Computed values

Crystal  Symmetry  Functional  Calculated direct band gap [eV]
CSi5  C222, #21  MS2  0.189